Simulation summary

Compound, Space group, Case, Functional, Remark, Result
LiMgAuSn, F-43m, r2SCAN structure, r²SCAN + spin-orbit coupling + Boltzmann transport with a constant mean free path, the same calculation in r2SCAN missed its lab check; the lattice has imaginary phonons at 295 K in one or more functionals, apparent carrier density from the size of the mean Hall coefficient at 295 K 29.4 ×10²² cm⁻³; Hall mobility at 295 K per nm of mean free path 0.0619 cm²/(V s)
amorphous InGaZnO4 cooled from the melt at 3 K/ps, -, "O atom (bonded to 2 In, 1 Ga and 1 Zn; 3.90 Å from the defect) at an O vacancy (charge +2; the missing O was bonded to 2 In and 2 Ga; nearest metals Ga at 2.0 Å, Ga at 2.3 Å, In at 2.5 Å, In at 2.5 Å and Ga at 3.0 Å)", DFT-r2SCAN, "not checked against measurements; a learned potential made the glass; without the cell's charged background, about 0.2 eV higher per unit of positive charge; with the core hole its sign may differ", initial-state O 1s binding-energy shift (relative to its element's mean in the defect-free film) 0.58 eV; initial-state O 1s binding-energy shift (relative to the same atom without the defect) 0.49 eV
amorphous In2O3, -, "O atom (neighbours In at 2.15 Å (which has 5 O), In at 2.17 Å (5 O), In at 2.25 Å (5 O), In at 2.37 Å (6 O); 3.68 Å from the defect) at an O vacancy holding one H (charge -1; as H on metal; the missing O was bonded to 3 In; nearest metals In at 2.1 Å, In at 2.4 Å, In at 2.5 Å, In at 3.2 Å and In at 3.6 Å)", HSE06 on r²SCAN geometries, "such values missed their lab check; a learned potential made the glass; it may ionize in a larger cell; metals trap two of the electrons, and in HSE06 such forms are almost never as stable as charge +1; includes a lasting rearrangement of the glass", quadrupole coupling C_Q of ¹⁷O 3.40 MHz; field-gradient asymmetry η 0.70
a-InGaZnO (In:Ga:Zn = 1:1:4), -, "Zn atom (bonded to 4 O; 3.76 Å from the defect) at an O vacancy (charge 0; the missing O was bonded to 1 In, 1 Ga and 2 Zn; nearest metals Ga at 1.6 Å, Zn at 1.7 Å, In at 2.4 Å, Zn at 2.6 Å and Zn at 3.3 Å)", DFT-r2SCAN, such values missed their lab check; a learned potential made the glass, quadrupole coupling C_Q of ⁶⁷Zn -18.0 MHz; field-gradient asymmetry η 0.39
Ga-doped tetragonal (P42/nmc) Hf0.5Zr0.5O2 with Ga on 12.5% of cation sites and compensating vacancies on 3.12% of O sites, -, "epitaxial constraint: polar phase (001), biaxial strain -2%, orientation of lowest energy for this phase, 1 SQS, Hf14Zr14Ga4O62", r²SCAN+rVV10, "not checked against measurements; the tetragonal cell is distorted, and is tetragonal only on average", mean optical permittivity 4.80
surface reaction Co(CH2CHCH2)(CO)3* + H* → Co(CO)3* + CH3CHCH2* on the Si-terminated CoSi2(111) surface, -, -, optB88-vdW//rev-vdW-DF2, "the same calculation in rev-vdW-DF2 missed its lab check; an adsorbed state has a lower form, perhaps behind a barrier; the path may rise further; a lower path, on which other bonds change too, may exist; only an estimate, as no saddle converged", activation barrier from the separately adsorbed reactants 0.92 eV
reaction hfac* → CHC(CF3)O* + CF3CO* on Ir(211), -, hfac: hexafluoroacetylacetonate, optB88-vdW//rev-vdW-DF2, the same calculation in rev-vdW-DF2 missed its lab check, activation barrier from the adsorbed reactant 0.59 eV
Si(100) (2×1) reconstructed surface with every dimer atom capped by one H, -, "tricarbonyl(trimethylenemethane)ruthenium adsorbed on a full inhibitor layer of butylphosphonic acid (bound by BuPO3H2 + H* → PC4H10O3* + H2; 5.1 per nm²), surface cell area 1.18 nm²", transition-state theory on HSE06-D3(BJ)//r²SCAN+rVV10, not checked against measurements; with estimated vibrations, log10 of the rate constant of molecular desorption in s⁻¹ (150 °C) 12.5
Ti–O bond cleavage by H3PO4 in the titanium silicate cluster model Ti(OH)3-OSi(OH)3 in aqueous solution, -, "plus 3 explicit H2O, etchant conc. 1 M, route beginning with attachment of the incoming group to the metal", ωB97M-V/C-PCM//B3LYP-D4, "this method missed its lab check; includes the metal's uptake of water; the metal may hold too few waters; forms with a further bridge, which can be much lower, were left out", "Gibbs energy of the reactant complex relative to the separated reactants (25 °C) 0.5 kJ/mol; Gibbs energy of the first transition state relative to the separated reactants (Ti-O forms, 25 °C) -4.9 kJ/mol; Gibbs energy of the first intermediate relative to the separated reactants (with the bond whole and a new group other than water on the metal, 25 °C) -34.4 kJ/mol; Gibbs energy of the second transition state relative to the separated reactants (H transfer, 25 °C) 10.6 kJ/mol; Gibbs energy of the second intermediate relative to the separated reactants (with the bond whole and a new group other than water on the metal, 25 °C) -5.5 kJ/mol; Gibbs energy of the third transition state relative to the separated reactants (Ti-O breaks, 25 °C) 7.7 kJ/mol"
"aqueous conversion of [Ru(C2H8N2)(H2O)4]³⁺ (octahedral, doublet, ligand bound by 2 amine N) to [Ru(C2H9N2)(OH)(H2O)4]³⁺ (octahedral, doublet, ligand bound by 1 amine N, protonated at amine N)", -, "balanced by liquid water; ligand, in any protonation state: ethylenediamine", r²SCAN-D4/SMD//B3LYP-D4 with no outer waters, not checked against measurements, standard Gibbs energy change at 25 °C 20.4 kJ/mol
α-cristobalite SiO2(101) with 4.9 single Si-OH groups per nm², -, "reaction O-Ru(C5H5)* + H2O → O-Ru(OH)* + CpH (co-reactant's ligand exchange; following O-H* + RuCp2 → O-Ru(C5H5)* + CpH; the grafted Ru is bonded to one O and one OH of the surface), 1.63 nm² supercell", transition-state theory on HSE06-D3(BJ)//r²SCAN+rVV10, r2SCAN+rVV10 missed its lab check on barriers; a lower path may exist; a spin crossing wasn't calculated; the products lie above the transition state, "log10 of the rate of crossing the barrier in s⁻¹ (from the gas at 1 Torr, per free site, 200 °C) -5.2; log10 of the rate of crossing the barrier in s⁻¹ (from the gas at 1 Torr, per free site, 300 °C) -4.1; log10 of the rate of crossing the barrier in s⁻¹ (from the gas at 1 Torr, per free site, 400 °C) -3.3; log10 of the rate constant of crossing the barrier in s⁻¹ (from the adsorbed state, 100 °C) -7.7; log10 of the rate constant of crossing the barrier in s⁻¹ (from the adsorbed state, 200 °C) -3.6; log10 of the rate constant of crossing the barrier in s⁻¹ (from the adsorbed state, 300 °C) -0.9"
an extra H atom in amorphous W2N, -, "mean over cells, without zero-point energy", DFT-r2SCAN, "not checked against measurements; the glass itself settled at a site, which makes this unsure; a learned potential made the glass", "solution energy at the most stable site (per atom, from H2 gas) -0.31 eV"
a-InGaZnO (In:Ga:Zn = 10:1:1), -, "O atom (neighbours In at 2.04 Å (which has 5 O), In at 2.07 Å (6 O), In at 2.14 Å (6 O), In at 2.45 Å (7 O)), no defects, quench no. 4, restructured to lower energy, spectral broadening 1 eV, energy calibration based on the experimental peak position of ZnO", LAK with a full core hole on r²SCAN geometries, such values missed their lab check; a learned potential made the glass, onset of the O K-edge absorption (where the cross-section reaches 0.25 Mb) 531.66 eV; centroid of the O K-edge absorption (over 528 to 548 eV) 538.64 eV; peak energy of the O K-edge absorption (1st of 3 peaks) 533.7 eV; peak energy of the O K-edge absorption (2nd of 3 peaks) 538.4 eV; peak energy of the O K-edge absorption (3rd of 3 peaks) 546.5 eV
gas-phase reaction CoBr2 + NH3 → CoBr(NH2) + HBr, -, -, r²SCAN-D4//PBE0-D3(BJ), not checked against measurements, reaction enthalpy at 298 K 109.3 kJ/mol
"vacancy-compensated Ca-doped Pca2₁ Hf0.5Zr0.5O2, Ca on 6.25% of cation sites and vacancies on 3.12% of O sites", -, "fully relaxed, single Hf15Zr15Ca2O62 SQS", r²SCAN+rVV10, -, effective coordination number of Ca 5.9; mean bond length of Ca 2.309 Å; effective coordination number of Hf 6.6; mean bond length of Hf 2.125 Å; effective coordination number of Zr 6.5; mean bond length of Zr 2.139 Å
"vacancy-compensated Y-doped Pca2₁ HfO2, Y on 12.5% of cation sites and vacancies on 3.12% of O sites", -, "fully relaxed, single Hf28Y4O62 SQS", DFT-HSE06, -, mean static permittivity (at fixed strain) 21.8; static permittivity along the long axis a (at fixed strain) 18.7; static permittivity along b (at fixed strain) 21.9; static permittivity along the polar axis c (at fixed strain) 24.6
amorphous HfO2 surface with an OH density of 6.7 nm⁻², -, "GeH4 adsorbed, lateral cell area 1.19 nm², under 10 Pa of gas", transition-state theory on rev-vdW-DF2//r²SCAN+rVV10, not checked against measurements; one patch of a glass that a learned potential made, "log10 of the equilibrium fractional coverage by the intact molecule, ignoring reactions (250 °C) -7.6"
amorphous In-Zn oxide (In:Zn = 1:1), -, "O atom (bonded to 3 In; 3.55 Å from the defect) at an O vacancy holding two H (charge +2; as one H on metal and a hydroxyl; the missing O was bonded to 4 In; nearest metals In at 2.0 Å, In at 2.1 Å, In at 2.4 Å, In at 2.6 Å and In at 3.5 Å)", DFT-r2SCAN, "not checked against measurements; a learned potential made the glass; without the cell's charged background, about 0.2 eV higher per unit of positive charge; with the core hole its sign may differ", initial-state O 1s binding-energy shift (relative to its element's mean in the defect-free film) -0.28 eV; initial-state O 1s binding-energy shift (relative to the same atom without the defect) 0.16 eV
CH3F adsorbed on RhAl(110) exposing both Al and Rh atoms, -, -, detailed balance with unit sticking on rev-vdW-DF2, this method missed its lab check on binding energies, log10 of the desorption rate constant in s⁻¹ (200 °C) 12.3; log10 of the desorption rate constant in s⁻¹ (300 °C) 12.6; log10 of the desorption rate constant in s⁻¹ (400 °C) 12.8
a-InGaZnO (In:Ga:Zn = 2:2:1), -, "O atom (bonded to 3 In at 2.01 to 2.13 Å), quenched structure 1, no defects", HSE06 on r²SCAN geometries, such values missed their lab check; a learned potential made the glass, quadrupole coupling C_Q of ¹⁷O 4.78 MHz
one titanium atom on free-standing graphene with a double vacancy whose 4 edge atoms are replaced by nitrogen, -, -, HSE06+rVV10 on r²SCAN+rVV10 geometries, the same calculation in r2SCAN+rVV10 missed its lab check, "binding energy (at its deepest site, against the free atom, positive if bound) 8.01 eV; energy relative to the free atom (at the transition state for passing through) -7.82 eV; energy relative to an adatom on the pristine sheet (at its deepest site) -6.67 eV; energy relative to an adatom on the pristine sheet (at the transition state for passing through) -6.48 eV"
perovskite-phase SrTiO3 with Zr occupying 1 of the Ti sites in 4 formula units, -, "(001) film commensurately strained to SrMoO3, P1 symmetry, pseudocubic coordinates with a ≤ b", DFT-PBEsol, not checked against measurements; for one orientation of the dopants; omits the quantum motion that keeps real SrTiO3 non-polar; includes local shifts around the defects, mean polar displacement of Ti along a 0.070 Å; mean polar displacement of Ti along b 0.068 Å; mean polar displacement of Ti along c 0.090 Å
amorphous Ga2O3, -, "O atom (bonded to 4 Ga; 3.06 Å from the defect) at an O vacancy (charge 0; the missing O was bonded to 3 Ga; nearest metals Ga at 1.5 Å, Ga at 1.6 Å, Ga at 2.5 Å, Ga at 3.3 Å and Ga at 3.3 Å)", HSE06 on r²SCAN geometries, such values missed their lab check; a learned potential made the glass, quadrupole coupling C_Q of ¹⁷O -2.98 MHz
amorphous oxide of In and Zn in the atomic ratio 1:5, -, "Zn atom (bonded to 4 O; 3.16 Å from the defect) at an O vacancy (charge +2; the missing O was bonded to 2 In and 2 Zn; nearest metals In at 1.8 Å, Zn at 2.2 Å, Zn at 2.5 Å, In at 2.9 Å and Zn at 3.2 Å)", LAK on r²SCAN geometries, such values missed their lab check; a learned potential made the glass, quadrupole coupling C_Q of ⁶⁷Zn 16.7 MHz
Ge, Fd-3m, "lead at a substitutional germanium site at the extrinsic stacking fault on the (111) plane, in the q = 0 charge state", r²SCAN (VASP), not checked against measurements, "segregation energy (on the site nearest the fault plane, negative if bound) -0.003 eV; segregation energy (on the lowest site near the fault, negative if bound) -0.048 eV; change in the fault energy per 1% of sites (estimated for a dilute random solution) -0.9 mJ/m²"
one Ir atom on free-standing pristine monolayer 1T-PtSe2, -, where it lands, r²SCAN+rVV10, -, Bader charge of Ir 0.18 e; Hirshfeld moment of Ir 0.50 μB; net spin moment 1 μB; shortest Ir-Se distance 2.36 Å; shortest Ir-Pt distance 2.62 Å
HCl adsorbed on the silicon-terminated (112) face of tetragonal MoSi2 already covered with 9.7 fluorine atoms per square nanometer, -, supercell area of 1.24 nm², rev-vdW-DF2, this method missed its lab check on clean surfaces; the surface itself rearranges; may include a further rebuilding of the surface, adsorption energy (negative if bound) -0.30 eV; change in adsorption energy from the clean surface (positive if weaker) -0.03 eV
Cl + La system (two neutral atoms in free space), -, "lowest potential curve found, separated-atom asymptote set to zero", scalar-relativistic CCSD(T), not checked against measurements, interaction energy (1.5 Å apart) 22.42 eV; interaction energy (1.6 Å apart) 13.52 eV; interaction energy (1.8 Å apart) 3.097 eV; interaction energy (2 Å apart) -1.955 eV; interaction energy (2.2 Å apart) -4.240 eV
a-InGaZnO (In:Ga:Zn = 2:1:2), -, "O atom (of a hydroxyl; neighbours Zn at 1.97 Å (which has 5 O), In at 2.25 Å (6 O); H at 0.983 Å; 0.98 Å from the defect) at interstitial H (charge +1; as a hydroxyl; nearest metals Ga at 2.3 Å, Zn at 2.5 Å, In at 2.5 Å, Ga at 2.6 Å and Zn at 2.9 Å), spectral broadening 1 eV, measured ZnO peak used as the energy calibration standard", r²SCAN with half a core hole, such values missed their lab check; a learned potential made the glass, onset of the O K-edge absorption (where the cross-section reaches 0.25 Mb) 533.32 eV; centroid of the O K-edge absorption (over 528 to 548 eV) 539.91 eV; peak energy of the O K-edge absorption (1st of 3 peaks) 535.4 eV; peak energy of the O K-edge absorption (2nd of 3 peaks) 539.2 eV; peak energy of the O K-edge absorption (3rd of 3 peaks) 544.6 eV
tetragonal (P42/nmc) ZrO2 co-doped with 3.12 at.% Al and 3.12 at.% Ta (cation basis), -, "fully relaxed, single Zr30AlTaO64 SQS", r²SCAN+rVV10, -, mean Born effective charge of Al 3.26 e; mean Born effective charge of Zr 5.43 e; mean Born effective charge of Ta 6.33 e; mean Born effective charge of O -2.69 e
intermediate in the aqueous cleavage of the Si-N bond of Si(OSiH3)2(OH)-NHSiH3 (a cluster model of silicon oxynitride) by HF2⁻, -, "3 further explicit waters, etchant at 1 mol/L, associative path; at this point: adduct", ωB97M-V/SMD//B3LYP-D4, -, Si-N Wiberg bond order (bond to the leaving group) 0.41; intrinsic atomic orbital charge on the central Si 1.88 e; intrinsic atomic orbital charge on the leaving N -0.94 e; Si-F Wiberg bond order (new bond) 0.49
Ag self-diffusion along the Σ9 (221)[1-10] symmetric tilt grain boundary in fcc Ag, -, -, DFT-r2SCAN, this method missed its lab check; may depend on the cell's width, activation energy in the easiest direction minus the bulk's -0.74 eV